Computed values

The etch step SOCl2(g) → Cl (on 1 Zn) + SOCl (on 1 S) (SOCl2 breaking its S-Cl bond) on bare zinc-blende ZnS(110) (in-plane supercell area: 1.22 nm2) was studied in r²SCAN+rVV10 (remark: the saddle may be that of another motion), where its Bader charge of the reacting Zn atom at the transition state equals 1.02 e and its Bader charge of the reacting Cl atom at the transition state equals -0.63 e.